Computed values

Task: estimate the HSE06 result for a Ge$_\text{In}$ center in InSc$_{2}$N$_{3}$ (P$\bar{3}$m1) (under +3% of biaxial strain in the (0001) plane ({111} on the underlying cubic axes), 1 in 4).
Answer: calculated widest gap near the Fermi level 1.591 eV and calculated gap between filled and empty levels 0.000 eV